Calculated properties

compound  symmetry  case  method  remark  result
Si2Se  -  Si_{Se}⁰ in a sheet, 24-atom host supercell  DFT-r2SCAN  -  IP 5.12 eV
BaSe3  P21212  P_{Se} (site 2 of 3), on 1 of 24 sublattice sites  r²SCAN+D4  -  energy of substitution 1.61 eV
KRb3Al4As4O2  P1  -  CAM-B3LYP  -  calculated energy band gap 5.20 eV
HfSnS2Se2  C2  P substituting for S (3-fold site), 1 in 8  DFT-PBEsol  -  density of states N(E) averaged over approximately EF ± 0.4 eV 0.182 states/eV per atom
Ba2VO4  P21/c  Cl substituting for O (site 3 of 4), 1 in 16  B3PW91  -  calculated occupied-unoccupied gap 2.657 eV; total spin moment per cell 5 Bohr magnetons; highest spin magnetic moment among all atomic sites 1.669 Bohr magnetons
Si2CGe  C2  (100) surface, 17.2 Å film  DFT (LDA)  -  IP 5.14 eV
Ga2GeS (110) surface  I-42d  7.9 Å thick film  GLLB-SC  -  calculated Eg^dir 2.072 eV
AgRhAl4Cu4  P4/m  -  PET-MAD-S 1.6 (machine-learned potential)  doubtful: the cell and its end members may not have kept one structure  E_mix (ref. RhAl2Cu2 and AgAl2Cu2, both P4/m) -88.80 meV atom⁻¹
Al4CO4  Cmc21  Pb substituting for Al (site 3 of 3), 12.5% Pb  DD-r²SCANH  -  calculated width of the largest electronic gap close to EF 3.239 eV; calculated occupied-unoccupied gap 3.239 eV; total spin moment per cell 1 Bohr magnetons; highest spin magnetic moment among all atomic sites 0.302 Bohr magnetons
Au3Cu4InSn8  P3m1  neutral Sn vacancy (site 4 of 8), 48-atom cell, from the pure elements  DFT-r2SCAN  -  E_form 1.42 eV
GaAl2P3  Cmc21  -  DFT-HSE06  -  a 3.863 Å; lattice constant b 20.06 Å; unit cell dimension c 6.346 Å; density ρ 2.925 g cm⁻³; mean distance to the closest neighbouring atom 2.366 Å; shortest interatomic contact 2.365 Å
MgZr3Co2 (101) surface  P4/mmm  11.8 Å thick film  DFT-r2SCAN  -  density of states N(E) averaged over approximately EF ± 0.2 eV 0.700 states/eV per atom; spin polarization near EF 26.02 %; highest spin magnetic moment among all atomic sites 1.289 Bohr magnetons
Mg2Cd2Se3Te (11-20) surface  R3m  8.7 Å thick film  DFT-HSE06  -  E_vac − E_CBM 3.60 eV
MgTa2O6  P42/mnm  Mo substituting for Mg, 1 in 4  EV93  doubtful: differences from other cells or methods may come from unequal k-meshes, smearings or other settings  highest spin magnetic moment among all atomic sites 1.733 Bohr magnetons
TiCu5  F-43m  -  OFR2  -  V/N 12.3 Å³ per atom
TiIrSi  P31m  W_{Ti}, on 1 of 9 sublattice sites  r²SCAN+rVV10  -  energy of substitution 2.24 eV
Mg2CdTe3  Cc  -  HISS  -  calculated Eg^dir 3.017 eV
CaPd4Ga6  P-6m2  -  PET-OMat-S (machine-learned potential)  -  V/N 17.6 Å³ per atom
TaCoNiAl  F-43m  Zr substituting for Ta, 1 in 8  PBEsol+DMFT  -  maximum PM-phase persistent d-shell moment 0.413 Bohr magnetons; largest unscreened (instantaneous) d-shell local moment 1.446 Bohr magnetons
VMoP2 (10-10) surface  P-3m1  5.4 Å thick film  vdW-DF3-opt1  -  E_vac − EF 5.00 eV
Zr2AgIn (110) surface  P4/mmm  4.4 Å thick film  r²SCAN+rVV10  -  calculated energy band gap 0.00 eV
WMo2Co2 (110) surface  I4mm  8.8 Å thick film  DFT-PBEsol  -  mean distance to the closest neighbouring atom 2.448 Å; film thickness (nucleus to nucleus) 6.599 Å; shortest interatomic contact 2.363 Å
NbWSe2Te2  Cm  -  HISS  -  density of states N(E) averaged over approximately EF ± 0.4 eV 0.424 states/eV per atom
Cr3Si-type Ti3Pt  -  vanadium incorporated on the Pt sublattice, on 1 of 8 sublattice sites  DFT-r2SCAN  -  density of states N(E) averaged over approximately EF ± 0.4 eV 1.240 states/eV per atom